{"compound": "Ca₂Cu₂Zn", "space_group": "C2/c", "method": "r²SCAN", "real part of the dielectric function at 633 nm": -13, "dielectric loss factor ε″ at 633 nm wavelength": 10}
{"compound": "Ba₁₀Al₃Ge₇", "space_group": "P6₃/mcm", "method": "r²SCAN", "electron population outside the atomic regions per formula unit": 0.14}
{"compound": "Rb₃InNp₃S₈", "space_group": "R3̄m", "method": "r²SCAN+rVV10", "Rb 4p orbital occupancy per atom": 6.0, "occupied Rb 4p band center relative to the Fermi level [eV]": -11.66, "In 5s orbital occupancy per atom": 0.9, "occupied In 5s band center relative to the Fermi level [eV]": -6.75, "In 5p orbital occupancy per atom": 1.5, "Np 6d orbital occupancy per atom": 2.0}
{"compound": "Y₆C₂Se₂S", "space_group": "C2/m", "method": "r²SCAN", "stiffness matrix element C46 [GPa]": 14.5}